Computed values

rev-vdW-DF2 gives the band of the antisymmetric Si-Cl stretch of Cl bonded to Si (2 modes per cell) at the reacting site after the step SiCl2(g) + Cl* → SiCl3* (at a surface Si atom) on Si(110) with an adlayer of Cl (slab model with a cell area of 1.3 nm²) (remark: the product may have lower forms) an average length of the bonds undergoing the stretching vibration of 2.054 Å.
rev-vdW-DF2 predicts that the band of the symmetric C-H stretch of CH3 bonded to O (2 modes per cell) at the reacting site after the step O-H* + Si(nPr)(OMe)3 → O-Si(nPr)(OMe)2* + MeOH on amorphous SiO2 with 4.1 OH per nm² (1.5 nm² cell) (remark: one small patch, and a learned potential made the glass; the product may have lower forms) has an average length of the bonds undergoing the stretching vibration of 1.102 Å.
r²SCAN+rVV10 predicts that the band of the antisymmetric N-H stretch of weakly hydrogen-bonded NH2 bonded to Si (4 modes per cell) at the reacting site after the step N-H* + MoF6 → N-MoF5* + HF on β-Si3N4(0001) with 6.0 NH2 and 6.0 NH per nm² (1.5 nm² cell) (remark: the product may have lower forms) has an average length of the bonds undergoing the stretching vibration of 1.010 Å, a Cartesian spring constant between the bonded atoms along the internuclear axis of 42.4 eV/Å² and a hydrogen-bond length from H to F or N of 2.34 Å.
r²SCAN+rVV10 predicts that the band of the O-H stretch of OH bonded to two Al (the higher in wavenumber of 2 such; 2 modes per cell) at the reacting site before the step O-H* + SiH2Cl2 → O-SiH2Cl* + HCl on hydroxylated alpha-Al₂O₃ (0001) carrying 15.3 × 10¹⁴ bridging OH/cm² (slab model with a cell area of 1.4 nm²) has an average length of the bonds undergoing the stretching vibration of 0.957 Å and a Cartesian spring constant between the bonded atoms along the internuclear axis of 51.1 eV/Å².